Simulation summary

## TiCu4Al in F-43m
LDA results
formation energy per atom: -0.13 eV atom⁻¹

## Bi4As2S3 in P-3m1
rVV10 results
bulk elastic modulus: 45 GPa

## F<sub>2</sub>MgSr in #166
HSE06 results
density of states within about 0.2 eV of the Fermi energy: 0.234 states/eV per atom
mean magnitude of the group velocity on the Fermi surface: 6.338 10⁵ m/s
C11: 35.03 GPa
C12: 53.36 GPa
C13: 29.72 GPa
C33: 86.65 GPa

## B<sub>2</sub>CoIr<sub>2</sub>Sc in #66, -2% biaxial strain parallel to (010)
HSE06 results
remark: doubtful: the differences between the cells may be largely numerical noise or rounding
density of states within about 0.4 eV of the Fermi energy: 0.247 states/eV per atom

## CuPt<sub>2</sub> in #139
EAM (force field) results
V/N: 13.6 A^3/atom

## MgO, +3.6% biaxial strain parallel to (110)
r2SCAN results
ΔE vs. the undeformed cell: 27.76 meV atom⁻¹
average in-plane stress (tensile positive): 13.03 GPa

## ordered LaAl<sub>0.25</sub>Ga<sub>0.75</sub> in #8, +1% biaxial strain parallel to (001)
PBEsol results
frequency of the lowest Γ-point optical mode (negative values denote imaginary frequencies): 61.31 cm-1

## InO<sub>6</sub>ScZn<sub>3</sub> in #160, P = 2 GPa
PBEsol results
calculated band gap E<sub>g</sub>: 1.35 eV